DFT results

Calculations on the (100) surface plane of Al1 Rh2 Ta1 [I4/mmm, #139] (4.0 Å thick film) with PBEsol+DMFT yield a largest persistent d-electron local moment in the paramagnet of 0.065 μ_B, a largest instantaneous d-electron local moment of 1.210 μ_B and a quasiparticle mass enhancement of 1.043.

Calculations on Cr2 Pd3 Pt5 [Pm, #6] with PBEsol+DMFT (remark: not the ground state) yield a largest persistent d-electron local moment in the paramagnet of 3.751 μ_B and a largest instantaneous d-electron local moment of 3.949 μ_B.

With PBEsol+DMFT, we obtain for Mn incorporated on the Pt sublattice in FeSi-type PtAl (on 1 of 16 sublattice sites) a largest persistent d-electron local moment in the paramagnet of 3.321 μ_B and a largest instantaneous d-electron local moment of 3.485 μ_B.

Calculations on MnPtPd2 [P4/mmm] with PBEsol+DMFT yield a largest persistent d-electron local moment in the paramagnet of 3.961 μ_B and a largest instantaneous d-electron local moment of 4.062 μ_B.